First-principles data

Within TASK on r²SCAN geometries, ZnTe (F-43m) with Ga on 1.56% of the Zn sites (2.8×10²⁰ cm⁻³) (periodic array of neutral dopants, at the undoped r2SCAN+rVV10 lattice, no spin-orbit coupling) (remark: not checked against measurements) is found to have a calculated mean energy of the minority-spin Ga s level in the gap (above the valence band edge) of 2.45 eV, a calculated bottom of the minority-spin Ga s level in the gap (above the valence band edge) of 2.22 eV, a calculated top of the minority-spin Ga s level in the gap (above the valence band edge) of 2.50 eV, a filling of the minority-spin Ga s level in the gap of 0.0 % and a share on Ga of the minority-spin Ga s level in the gap of 34 %.
An O atom (neighbours Ga at 2.00 Å (which has 4 O), In at 2.15 Å (5 O), In at 2.24 Å (6 O), In at 2.39 Å (6 O); 2.19 Å from the defect) at an O vacancy (charge +2; the missing O was bonded to 1 In and 3 Ga; nearest metals Ga at 2.2 Å, Ga at 2.3 Å, Ga at 2.3 Å, In at 2.7 Å and Ga at 3.0 Å) in amorphous In-Ga oxide (In:Ga = 1:1) (1 eV broadening, energy scale calibrated to ZnO's measured peak) was studied in r²SCAN with half a core hole (remark: such values missed their lab check; a learned potential made the glass), where its onset energy of the oxygen K-edge NEXAFS spectrum at the 0.25 Mb level equals 531.45 eV, its normalized first moment of the O K-edge XAS spectrum over 528–548 eV equals 538.59 eV, its energy of the 1st of 3 peaks in the oxygen K-edge X-ray absorption spectrum equals 533.1 eV, its hν at the 2nd of 3 O K-edge absorption maxima equals 535.9 eV and its E_peak (O K-edge absorption, peak 3 of 3) equals 540.1 eV.
Within TASK on r²SCAN+rVV10 geometries, 2H-MoS2 (P63/mmc) with Nb on 3.12% of the Mo sites (5.8×10²⁰ cm⁻³) (bulk layered crystal, periodic array of neutral dopants, at the undoped r2SCAN+rVV10 lattice, no spin-orbit coupling) (remark: the same calculation in HSE06 missed its lab check) is found to have a hole optical mass in the jellium-doped pure host at equal carrier density of 0.813 m₀ and an unscreened plasma energy of the undoped host at the same hole concentration with a jellium background of 0.989 eV.
A freestanding 2.04-nm-diameter nanowire oriented along the [100] direction of WSi2 (I4/mmm) (78 atoms per unit cell, composition W26Si52) was studied in RPBE on rescaled r²SCAN geometries (remark: functionals differ widely on its moments; its moments gain little, and may vanish with more k-points), where its highest atom-resolved magnetic moment equals 0.00 Bohr magnetons.
A C dopant on an O site next to a Ca dopant on an Al site (CO–CaAl) in corundum (Al2O3) (charge state +1) was studied in r2SCAN meta-GGA, where its Bader charge of one O atom 3.6 Å from the defect center equals -1.64 e and its Bader charge of one O atom 3.8 Å from the defect center equals -1.67 e.
A Ti dopant on an In site (TiIn) in wurtzite InN (charge state +1) was studied in PBEsol (partly with r²SCAN force constants) + T-matrix (remark: not checked against measurements; the defect's scattering is probably a little low; a charged defect's resonance can depend on the cell's size; from a small supercell, whose images affect the defect strongly; the host's gap nearly or wholly closes in this functional), where its ν_res, lowest resonant scattering frequency of phonons, sharp or broad, from phase shifts equals 4.7 THz.
Within LAK on r²SCAN geometries, an In atom (bonded to 6 O at 2.14 to 2.44 Å) in a-In–Ga–Zn–O with cation ratio In:Ga:Zn = 1:4:1 (pristine, quenched model 3) (remark: such values missed their lab check, which had only other elements; a learned potential made the glass) is found to have a ¹¹⁵In NMR quadrupolar coupling parameter C_Q of 157 MHz.
An H atom (neighbours In at 2.01 Å (which has 5 O), In at 2.02 Å (4 O), In at 2.41 Å (5 O); nearest O at 2.80 and 2.81 Å) at an O vacancy holding one H (charge -1; as H on metal; the missing O was bonded to 3 In; nearest metals In at 2.0 Å, In at 2.1 Å, In at 2.3 Å, In at 3.1 Å and In at 3.3 Å) in a-In–Ga–Zn–O with cation ratio In:Ga:Zn = 4:1:1 was studied in LAK on r²SCAN geometries (remark: such values missed their lab check, which had only other elements; a learned potential made the glass; metals trap two of the electrons, and in HSE06 such forms are almost never as stable as charge +1; includes a lasting rearrangement of the glass), where its C_Q(²H) equals 0.042 MHz and its electric-field-gradient (EFG) asymmetry η equals 0.41.
Within HSE06 hybrid DFT, an In dopant on a Sn site next to an In dopant on a Sn site (InSn–InSn) in rutile SnO2 (charge +1, spin 3/2, about C1 symmetry, nucleus: Sn with 6 O at 2.01 to 2.17 Å, 3.79 Å from the atom with the most spin) (remark: a lower, rearranged state exists; a state with opposed spins is lower; the ground state is unsure; the isotropic part lacks core polarization) is found to have a principal ¹¹⁹Sn hyperfine coupling constant of smallest magnitude of 34.4 MHz, an intermediate-magnitude principal component of the tin-119 hyperfine interaction of 36.8 MHz and a principal ¹¹⁹Sn hyperfine coupling constant of largest magnitude of 41.1 MHz.
originally bare ZrN(100) in which 1.2 N per nm² were replaced by 3 F apiece (simulation cell with a 0.84 nm² cross-section parallel to the surface) was studied in r²SCAN+rVV10, where its avg. Bader partial charge prior to modification, surface Zr binding 1 added F equals 1.99 e, its mean QTAIM (Bader) atomic charge of surface Zr in the modified surface, 1 added F attached equals 2.01 e, its starting mean length of the surviving Zr–N back bonds at surface Zr to which 1 added F will be bonded equals 2.263 Å and its mean bond distance from surface Zr carrying 1 added F to its back-bonded N neighbours, intact bonds, after modification equals 2.286 Å.
the reaction Ir(EtCp)(cod)* + O* → Ir(cyclo[CCH2CH2CHCHCH2CH2CH])(EtCp)* + OH* on Ir(100) (cod: 1,5-cyclooctadiene) was studied in harmonic transition-state theory on r²SCAN+rVV10//rev-vdW-DF2 (remark: the same calculation in rev-vdW-DF2 missed its lab check on barriers; a lower minimum lies just before the saddle), where its common logarithm of the rate constant of the forward reaction in s⁻¹ per site, at 200 °C and unit coverages equals -5.4, its common logarithm of the rate constant of the forward reaction in s⁻¹ per site, at 300 °C and unit coverages equals -2.2 and its common logarithm of the rate constant of the forward reaction in s⁻¹ per site, at 400 °C and unit coverages equals 0.1.
Within r²SCAN+rVV10, a free-standing (-111) slab of monoclinic (P21/c) Hf0.5Zr0.5O2 with 6 cation layers (Hf and Zr in alternate planes, with 2 H2O taken up on each face, doped with 1 Sr for Hf and 1 O vacancy per 44 Å² cell, dopants in the outermost cation layer at the face with the higher vacuum level before doping) (remark: not checked against measurements) is found to have a dopant solution energy (rocksalt SrO consumed, monoclinic HfO2 formed) of -0.573 eV per Sr.
A substitutional Bi dopant next to a substitutional C dopant (BiGe–CGe) in diamond-cubic Ge (Fd-3m) (charge-state-specific ground-state geometry) was studied in HSE06 hybrid DFT, where its CTL (+1/0) referenced to the valence band edge, cell volume changed hydrostatically by -1.5% equals 0.422 eV, its CTL (+1/0) referenced to the valence band edge, cell volume changed hydrostatically by +1.5% equals 0.389 eV, its defect level (+1/0) above E_v with -2% biaxial strain in the (001) plane, in the energetically preferred orientation equals 0.322 eV, its defect level (+1/0) above E_v with +2% biaxial strain in the (001) plane, in the energetically preferred orientation equals 0.190 eV, its defect level E(+1/0) − E_v in the most stable orientation, uniaxially stressed along [110] to -1% strain equals 0.315 eV and its defect level E(+1/0) − E_v in the most stable orientation, uniaxially stressed along [110] to +1% strain equals 0.323 eV.
Within TASK, N on O's site with added H near the interface of amorphous Al2O3 on amorphous InGa3Zn2O8 (0.2 Å into the amorphous InGa3Zn2O8 from interface 1) (remark: one site in one model; shallow levels aren't counted; the passivant doesn't stay bonded at the defect; includes a wider rearrangement of the stack; a more oxidized form may be more stable; its depth differs with its charge) is found to have a stable charge state at the VBM of amorphous InGa3Zn2O8 of 6 e and a thermodynamically stable charge state for E_F at the a-InGa3Zn2O8 CBM of 0.00 e.
Within r2SCAN meta-GGA, an In atom (with a share of the trapped electrons; neighbours O at 2.15, 2.23 and 2.44 Å; H at 1.99 Å; nearest metal In at 2.95 Å; 1.55 Å from the defect) at an O vacancy with one H 2.6 Å away (charge -1; as H on metal; the missing O was bonded to 3 In; the metals nearest to the vacant site are In at 1.6 Å, In at 2.2 Å, In at 2.5 Å, In at 2.8 Å and Ga at 3.0 Å) in amorphous In-Ga oxide (In:Ga = 3:1) (remark: a learned potential made the glass; it may ionize in a larger cell; metals trap two of the electrons, and in HSE06 such forms are almost never as stable as charge +1) is found to have a sphere-projected s population difference for the same atom (defective minus defect-free) of 0.18.
A Mg dopant on a Si site next to a P dopant on a C site (MgSi–PC) in 4H-SiC (4H polytype, charge +1, spin 1, on the quasi-cubic site of C and the quasi-cubic site of Si, about Cs symmetry, nucleus: C with 4 Si at 1.87 to 1.90 Å, 2.85 Å from the atom with the most spin, mean of 2 alike) was studied in PBEsol on HSE06 geometries, where its isotropic ¹³C hyperfine coupling constant equals 3.78 MHz, its dipolar part of the ¹³C hyperfine interaction, (A∥ − A_iso)/2 equals 2.73 MHz and its net spin within the atom's Voronoi cell equals 0.056 electrons.
AlH(CH3)2* → Al(CH3)2* + H* on Al3Ti(110), Al-terminated, 3.6 N(CH3)2 nm⁻² precoverage (1.4 nm² of surface per periodic cell) was studied in harmonic transition-state theory on optB88-vdW//rev-vdW-DF2 (remark: the same calculation in rev-vdW-DF2 missed its lab check on clean surfaces' barriers; the layer rearranges into a higher form than its reference, and a lower one may exist; any barrier to entering the layer is left out; only an estimate, as no saddle converged), where its log10 of the reactive sticking coefficient at 300 °C, neglecting site blocking by the layer equals 0.0.
Within HISS, a germanium vacancy close to the Ge(001)/GeO2 interface (3.5 Å into the Ge from interface 1, Ge coordination 4) (remark: one site in one model; a nearby site is lower; a lower state of another sort isn't counted; not converged with the cell's size; the same calculation in HSE06 missed its lab check) is found to have an effective correlation energy U_eff at charge state 0 of 0.07 eV, an effective correlation energy U_eff at charge state -1 of 0.57 eV and an effective correlation energy U_eff at charge state -2 of 0.42 eV.
Within DFT-LDA, polar o-ZrO2 with 6.25% of the cations replaced by Sn ((001) film, equibiaxial strain -2%, one SQS realization (Zr30Sn2O64), lowest unconstrained path found for polarization switching in 32 f.u.) (remark: not checked against measurements; the path passes a structure below both polar states) is found to have an energy barrier for polarization reversal of 28.4 meV per formula unit.
A surface Hf atom (bonded to 6 O, and to O of the adsorbate; 1.9 Å below the adsorbate-free surface's top heavy atom) beside the adsorbed product of the step O-H* + Ti(OiPr)4 → O-Ti(OiPr)3* + iPrOH on hydroxylated m-HfO2(-111) with 2.3 terminal OH, 2.3 bridging OH and 2.3 H2O per nm² (adsorbed at a surface density of 0.76 × 10¹⁴ per cm²) was studied in PBEsol ΔSCF on r²SCAN+rVV10 geometries (remark: its lab check passed, but had no case like this; its calibration, in a metal, may not carry over; the product may have lower forms; less sure for a transition metal in a compound), where its Hf 4f7/2 BE (vs. E_vac of the adsorbate-free surface, one-point calibration to experiment) equals 20.56 eV.
Within ωB97M-V/SMD//B3LYP-D4 with no outer waters, the binding of neutral C6H6O3 to [Hf(OH)4(H2O)2] in water yielding [Hf(C6H5O3)(OH)3(H2O)] and 2 H2O (ligand, in any protonation state: maltolate) (remark: not checked against measurements, and ωB97M-V/SMD's mean absolute error on binding constants is 9.3 log units) is found to have a log K at 25 °C of 8.9 and a ΔG° of reaction at 25 °C of -50.5 kJ/mol.
The reaction O-H* + O-Ni(iPr-amd)* → (O)2Ni* + HiPr-amd (later ligand exchange; following O-H* + Ni(iPr-amd)2 → O-Ni(iPr-amd)* + HiPr-amd; the grafted Ni is bonded to one O of the surface; iPr-amd = N,N'-diisopropylacetamidinato) on OH-terminated amorphous SiO2 (4.1 OH/nm²) (cell cross-section 1.45 nm² parallel to the surface) was studied in RPBE//r²SCAN+rVV10 (remark: r2SCAN+rVV10 missed its lab check on barriers; may be largely strain; one patch of a glass that a learned potential made), where its forward reaction barrier, E_a,fwd equals 0.59 eV, its reverse barrier height with respect to the products in their adsorbed state equals 0.66 eV and its max(E_j − E_i) over all states i and later states j of the reaction path, including the desorbed state equals 0.95 eV.
SiCl4* → SiCl3* + Cl* on Ni/Si-terminated NiSi(111) with 1.3 iPr-amd per nm² (1.54 nm² cell, iPr-amd: N,N'-diisopropylacetamidinate) was studied in harmonic transition-state theory on rev-vdW-DF2 (remark: this method missed its lab check on clean surfaces' barriers; DFT didn't follow the whole path; may be too fast, as any rise to the separated fragments isn't counted), where its log₁₀ of the forward rate constant k_f (s⁻¹) at 200 °C equals 6.5, its log₁₀ of the forward rate constant k_f (s⁻¹) at 300 °C equals 7.4, its log₁₀ of the forward rate constant k_f (s⁻¹) at 400 °C equals 8.1 and its log10 of the reactive sticking coefficient at 300 °C, neglecting site blocking by the layer equals -4.5.
rock-salt MgO with 4 Al for Mg and 2 Mg vacancies in 16 formula units (lowest arrangement found, stress-free, space group C2/m) was studied in r²SCAN+rVV10 (remark: not checked against measurements), where its effective number of neighbours coordinating magnesium equals 5.8, its maximum deviation of magnesium from its ideal crystallographic position equals 0.13 Å and its maximum deviation of oxygen from its ideal crystallographic position equals 0.28 Å.